Crystal & System & Theory & Remark & Result \\
\hline
the reaction Ru(Me-amd)2(CO)2(g) + 1/2 SiH(CH3)3(g) → Ru(s) + 1/2 Si(CH3)3(N(C(CH3)(NCH3))(CH3))(g) + 2 CH3NHCHCH2(g) + 2 CO(g) + 1/2 N2(g) & Me-amd: N,N'-dimethylacetamidinate & optB88-vdW//rev-vdW-DF2 & this method missed its lab check, putting depositions too far uphill & Gibbs free energy change at 200 °C for gaseous reactants and products each at 1 bar -0.08 eV \\
formation of solid NiSi from gaseous Ni(PF3)4 and SiH2Cl2 with release of 4 PF3(g) and 2 HCl(g) & - & rev-vdW-DF2 & this method missed its lab check, putting depositions too far uphill & Gibbs free energy change at 200 °C for gaseous reactants and products each at 1 bar -0.85 eV; Gibbs free energy change at 300 °C for gaseous reactants and products each at 1 bar -1.44 eV; Gibbs free energy change at 400 °C for gaseous reactants and products each at 1 bar -2.03 eV \\